Computed values

SrMg (Pm-3m) / DFT (r2SCAN) / plasma frequency 4.72 eV / rms Fermi velocity ⟨v_F²⟩^(1/2) 5.98 ×10⁵ m/s / ρλ 14.4 ×10⁻¹⁶ Ω m²
Ba(O2)2 (P21/c) / DFT (r2SCAN) / rigidity modulus 14.8 GPa / Young's modulus 38.2 GPa / Poisson ratio (ν) 0.29 / density ρ 3.94 g/cm³ / incompressibility K 27.5 GPa / universal elastic anisotropy index 1.0
Pa2Ru6P (Fm-3m) / DFT (r2SCAN) / mean Bader charge on protactinium atoms 1.60 e / mean Bader charge on ruthenium atoms -0.51 e / mean Bader charge on phosphorus atoms -0.17 e
MnFe7 (I4/mmm) / DFT (r2SCAN) / manganese 3d occupation number per atom 5.7 / barycentre of the filled part of the Mn 3d band referenced to the Fermi energy -2.08 eV / iron 3d occupation number per atom 6.7 / barycentre of the filled part of the Fe 3d band referenced to the Fermi energy -2.37 eV
CH8N4O4S (#2) / r2SCAN+rVV10 / first-neighbor distance r(H–N) 1.01 Å / first-neighbor distance r(C–N) 1.32 Å / first-neighbor distance r(O–S) 1.47 Å
NiAgZn4 (C2/m) / DFT (r2SCAN) / bulk modulus B_0 116 GPa
Mg2 Pt3 Rh1 Si4 (#115) / DFT (r2SCAN) / reflectivity for light of wavelength 450 nm 54 % / reflectivity for light of wavelength 550 nm 53 % / reflectivity for light of wavelength 633 nm 56 % / reflectivity for light of wavelength 650 nm 58 %
Ce1 Cs1 F6 Rb2 (#14) / r2SCAN+U / mean Cs Bader volume 37.3 Å^3 / mean Rb Bader volume 27.6 Å^3 / mean Ce Bader volume 18.7 Å^3 / mean F Bader volume 19.3 Å^3
La2CuZnO6 (R-3) / DFT (r2SCAN) / total magnetic moment per atom 0.1 μ_B/atom
K2AgAuCl6 (C2/m) / r2SCAN+rVV10 / cell volume per atom 27 Å3/atom
Bi11Co2O20 (P1) / r2SCAN+U / spin splitting between the valence band edges 0.07 eV / spin splitting between the conduction band edges 0.17 eV
Al1 Cu3 (#123) / DFT (r2SCAN) / formation energy from the elements -0.1 eV per atom [expt.: Al1 Cu3 (phase not stated): formation enthalpy = -16.8 kcal/mol (298 K)]
ZnMnTe2 (R3m) / r2SCAN+rVV10 / size of the Mn NMR quadrupolar coupling C_Q 2.63 MHz / highest ν_NQR(Mn) 0.787 MHz
KBa4(BO3)3 (Ama2) / r2SCAN shifted to the HSE06 gap / refractive index in the long-wavelength limit 1.74 / electronic dielectric constant 3.02 / refractive index at a wavelength of 589 nm 1.76 / double refraction at long wavelengths 0.025 / optical anisotropy Δn (589 nm) 0.026 / Abbe no. 53
Ga1 Sb1 Zr4 (#124) / DFT (r2SCAN) / interband contribution to ε_2 at 0.5 eV 43 / interband contribution to ε_2 at 0.75 eV 45 / interband contribution to ε_2 at 1 eV 33 / interband contribution to ε_2 at 1.25 eV 24 / interband contribution to ε_2 at 1.5 eV 22 / interband contribution to ε_2 at 2 eV 20
Cr1 Ru5 Sc6 (#65) / DFT (r2SCAN) / d ln μ/d ln V of the magnetic moment μ 0.79 / incompressibility K 135 GPa
VFe4 (I4/m) / DFT (r2SCAN) / interband ε_2 averaged over 800–2500 nm 37
CaFe2Ga2C (P4/mmm) / DFT (r2SCAN) / formation energy from the elements -0.1 eV per atom
ZrNiPdZn (F-43m) / DFT (r2SCAN) / C_abs/V of a small sphere in water (400–700 nm) 16 μm²/μm³ / C_abs/V of a small sphere in water (700–1350 nm) 9.6 μm²/μm³
Mg2Zn2Sn (Cmmm) / DFT (r2SCAN) / formation energy from the elements -0.1 eV per atom
Br2 Cr4 O7 Si2 (#7) / r2SCAN+U / bromine 4p occupation number per atom 5.5 / occupied Br 4p band center relative to the valence band maximum -3.27 eV
ScHfIrZn (F-43m) / DFT (r2SCAN) / interband contribution to ε_2 at 3 eV 12 / interband contribution to ε_2 at 5 eV 13
Ta3VCr8 (P3m1) / DFT (r2SCAN) / interband ε_2 averaged over 800–2500 nm 49
Br8 K1 Sb1 Sr2 (#10) / r2SCAN+rVV10 / EFG V_zz (K) 1.53 ×10²¹ V/m² / η_Q(K) 0.77 / size of the K NMR quadrupolar coupling C_Q 2.22 MHz / highest ν_NQR(K) 1.22 MHz / EFG V_zz (Sr) -2.14 ×10²¹ V/m² / η_Q(Sr) 0.96